| Formula | Space group | Theory | Result |
|---|---|---|---|
| C$_2$La$_4$N$_5$ | C2/m | DFT-r2SCAN | states at the Fermi level per eV per atom of its element (La 5d) 0.48; states at the Fermi level per eV per atom of its element (La 4f) 0.079; states at the Fermi level per eV per atom of its element (C 2p) 0.063; states at the Fermi level per eV per atom of its element (N 2p) 0.048 |
| Be$_8$Mo$_3$Re | P3m1 | DFT-r2SCAN | states at the Fermi level per eV per atom of its element (Mo 4d) 0.50; states at the Fermi level per eV per atom of its element (Re 5d) 0.43 |
| Al$_5$Cu$_4$La$_2$ | Fmmm | DFT-r2SCAN | states at the Fermi level per eV per atom of its element (La 5d) 0.63; states at the Fermi level per eV per atom of its element (La 4f) 0.065; states at the Fermi level per eV per atom of its element (Cu 3d) 0.081; states at the Fermi level per eV per atom of its element (Al 3p) 0.30 |
| Fe$_{12}$Nd$_2$P$_7$ | P$\bar{6}$ | DFT-r2SCAN | states at the Fermi level per eV per atom of its element (Nd 5d) 0.33; states at the Fermi level per eV per atom of its element (Fe 3d) 0.69; states at the Fermi level per eV per atom of its element (P 3p) 0.13 |
| Sr$_3$Zn | Pnma | DFT-r2SCAN | states at the Fermi level per eV per atom of its element (Sr 4d) 0.76; states at the Fermi level per eV per atom of its element (Zn 3d) 0.004 |
| AgGa$_3$Sr$_2$ | Pmm2 | DFT-r2SCAN | states at the Fermi level per eV per atom of its element (Sr 4d) 0.23; states at the Fermi level per eV per atom of its element (Ag 4d) 0.039; states at the Fermi level per eV per atom of its element (Ga 4s) 0.020; states at the Fermi level per eV per atom of its element (Ga 4p) 0.34 |
| GeLa$_4$NSi | Cmcm | DFT-r2SCAN | states at the Fermi level per eV per atom of its element (La 5d) 0.63; states at the Fermi level per eV per atom of its element (La 4f) 0.073; states at the Fermi level per eV per atom of its element (Ge 4s) 0.005; states at the Fermi level per eV per atom of its element (Ge 4p) 0.11; states at the Fermi level per eV per atom of its element (Si 3p) 0.13; states at the Fermi level per eV per atom of its element (N 2p) 0.042 |
| Fe3PtP4 | Pm | DFT-r2SCAN | states at the Fermi level per eV per atom of its element (Fe 3d) 0.26; states at the Fermi level per eV per atom of its element (Pt 5d) 0.071; states at the Fermi level per eV per atom of its element (P 3p) 0.074 |
| AlCaPt$_2$Si | I$\bar{4}$m2 | DFT-r2SCAN | states at the Fermi level per eV per atom of its element (Ca 3d) 0.34; states at the Fermi level per eV per atom of its element (Pt 5d) 0.25; states at the Fermi level per eV per atom of its element (Al 3p) 0.35; states at the Fermi level per eV per atom of its element (Si 3p) 0.43 |
| AuCoLa$_6$Rh$_2$ | R3 | DFT-r2SCAN | states at the Fermi level per eV per atom of its element (La 5d) 0.91; states at the Fermi level per eV per atom of its element (La 4f) 0.093; states at the Fermi level per eV per atom of its element (Co 3d) 0.42; states at the Fermi level per eV per atom of its element (Rh 4d) 0.20; states at the Fermi level per eV per atom of its element (Au 5d) 0.062 |
| AgCaSb$_2$ | P4/nmm | r2SCAN+rVV10 | states at the Fermi level per eV per atom of its element (Ca 3d) 0.34; states at the Fermi level per eV per atom of its element (Ag 4d) 0.12; states at the Fermi level per eV per atom of its element (Sb 5s) 0.027; states at the Fermi level per eV per atom of its element (Sb 5p) 0.71 |
| CoNi7 | Fm-3m | DFT-r2SCAN | states at the Fermi level per eV per atom of its element (Co 3d) 1.05; states at the Fermi level per eV per atom of its element (Ni 3d) 0.90 |
| Sb$_3$Sc$_{10}$Si$_3$ | P$\bar{6}$2m | DFT-r2SCAN | states at the Fermi level per eV per atom of its element (Sc 3d) 0.95; states at the Fermi level per eV per atom of its element (Si 3p) 0.064; states at the Fermi level per eV per atom of its element (Sb 5s) 0.005; states at the Fermi level per eV per atom of its element (Sb 5p) 0.049 |
| Al$_2$CuNiRh$_2$Ti$_2$ | P$\bar{4}$m2 | DFT-r2SCAN | states at the Fermi level per eV per atom of its element (Ti 3d) 0.77; states at the Fermi level per eV per atom of its element (Ni 3d) 0.20; states at the Fermi level per eV per atom of its element (Rh 4d) 0.28; states at the Fermi level per eV per atom of its element (Cu 3d) 0.24; states at the Fermi level per eV per atom of its element (Al 3p) 0.25 |
| Hf2MnZn | P4/mmm | DFT-r2SCAN | states at the Fermi level per eV per atom of its element (Hf 5d) 0.53; states at the Fermi level per eV per atom of its element (Mn 3d) 0.43; states at the Fermi level per eV per atom of its element (Zn 3d) 0.019 |
| CeNa$_2$S$_4$Ti | P2/m | DFT-r2SCAN | states at the Fermi level per eV per atom of its element (Ce 5d) 0.064; states at the Fermi level per eV per atom of its element (Ce 4f) 2.48; states at the Fermi level per eV per atom of its element (Ti 3d) 0.52; states at the Fermi level per eV per atom of its element (S 3p) 0.016 |
| ScTe$_5$Y$_4$ | I4/m | r2SCAN+rVV10 | states at the Fermi level per eV per atom of its element (Y 4d) 0.94; states at the Fermi level per eV per atom of its element (Sc 3d) 1.36; states at the Fermi level per eV per atom of its element (Te 5s) 0.009; states at the Fermi level per eV per atom of its element (Te 5p) 0.083 |
| CaPt$_2$Sn$_4$Sr | Amm2 | DFT-r2SCAN | states at the Fermi level per eV per atom of its element (Sr 4d) 0.24; states at the Fermi level per eV per atom of its element (Ca 3d) 0.21; states at the Fermi level per eV per atom of its element (Pt 5d) 0.17; states at the Fermi level per eV per atom of its element (Sn 5s) 0.068; states at the Fermi level per eV per atom of its element (Sn 5p) 0.27 |
| La6Ir3P | P21/m | DFT-r2SCAN | states at the Fermi level per eV per atom of its element (La 5d) 0.59; states at the Fermi level per eV per atom of its element (La 4f) 0.057; states at the Fermi level per eV per atom of its element (Ir 5d) 0.10; states at the Fermi level per eV per atom of its element (P 3p) 0.15 |
| Au$_5$Si | Cm | DFT-r2SCAN | states at the Fermi level per eV per atom of its element (Au 5d) 0.077; states at the Fermi level per eV per atom of its element (Si 3p) 0.27 |
| TaNb5Ru2 | I4/mmm | DFT-r2SCAN | states at the Fermi level per eV per atom of its element (Ta 5d) 0.49; states at the Fermi level per eV per atom of its element (Nb 4d) 0.39; states at the Fermi level per eV per atom of its element (Ru 4d) 0.35 |
| Fe$_5$Si$_6$V$_5$ | Amm2 | DFT-r2SCAN | states at the Fermi level per eV per atom of its element (V 3d) 0.87; states at the Fermi level per eV per atom of its element (Fe 3d) 0.69; states at the Fermi level per eV per atom of its element (Si 3p) 0.072 |
| Ga$_2$InLa$_4$ | R$\bar{3}$m | DFT-r2SCAN | states at the Fermi level per eV per atom of its element (La 5d) 1.16; states at the Fermi level per eV per atom of its element (La 4f) 0.11; states at the Fermi level per eV per atom of its element (In 5s) 0.025; states at the Fermi level per eV per atom of its element (In 5p) 0.49; states at the Fermi level per eV per atom of its element (Ga 4s) 0.033; states at the Fermi level per eV per atom of its element (Ga 4p) 0.63 |
| Cu$_5$Pt$_6$Sn | Cmmm | DFT-r2SCAN | states at the Fermi level per eV per atom of its element (Pt 5d) 0.40; states at the Fermi level per eV per atom of its element (Cu 3d) 0.23; states at the Fermi level per eV per atom of its element (Sn 5s) 0.094; states at the Fermi level per eV per atom of its element (Sn 5p) 0.26 |
| La7Sn3N2 | Cmmm | DFT-r2SCAN | states at the Fermi level per eV per atom of its element (La 5d) 0.67; states at the Fermi level per eV per atom of its element (La 4f) 0.11; states at the Fermi level per eV per atom of its element (Sn 5s) 0.018; states at the Fermi level per eV per atom of its element (Sn 5p) 0.27; states at the Fermi level per eV per atom of its element (N 2p) 0.052 |
| Ga$_3$RuZr$_3$ | C2/m | DFT-r2SCAN | states at the Fermi level per eV per atom of its element (Zr 4d) 0.90; states at the Fermi level per eV per atom of its element (Ru 4d) 0.82; states at the Fermi level per eV per atom of its element (Ga 4s) 0.017; states at the Fermi level per eV per atom of its element (Ga 4p) 0.26 |
| Au$_3$Ge$_2$Sr | C2/m | DFT-r2SCAN | states at the Fermi level per eV per atom of its element (Sr 4d) 0.34; states at the Fermi level per eV per atom of its element (Au 5d) 0.12; states at the Fermi level per eV per atom of its element (Ge 4s) 0.039; states at the Fermi level per eV per atom of its element (Ge 4p) 0.56 |
| Pt$_8$TiZn$_2$ | C2/m | DFT-r2SCAN | states at the Fermi level per eV per atom of its element (Ti 3d) 1.05; states at the Fermi level per eV per atom of its element (Pt 5d) 0.90; states at the Fermi level per eV per atom of its element (Zn 3d) 0.016 |
| HfPd$_2$ | Cmcm | DFT-r2SCAN | states at the Fermi level per eV per atom of its element (Hf 5d) 0.73; states at the Fermi level per eV per atom of its element (Pd 4d) 0.11 |
| Cu$_4$InZr | F$\bar{4}$3m | DFT-r2SCAN | states at the Fermi level per eV per atom of its element (Zr 4d) 1.72; states at the Fermi level per eV per atom of its element (Cu 3d) 0.12; states at the Fermi level per eV per atom of its element (In 5s) 0.020; states at the Fermi level per eV per atom of its element (In 5p) 0.13 |
| Mg$_4$Pt | Pbam | DFT-r2SCAN | states at the Fermi level per eV per atom of its element (Pt 5d) 0.13 |
| CaLa$_2$Sn$_2$ | P4/mbm | DFT-r2SCAN | states at the Fermi level per eV per atom of its element (Ca 3d) 0.20; states at the Fermi level per eV per atom of its element (La 5d) 0.63; states at the Fermi level per eV per atom of its element (La 4f) 0.048; states at the Fermi level per eV per atom of its element (Sn 5s) 0.006; states at the Fermi level per eV per atom of its element (Sn 5p) 0.13 |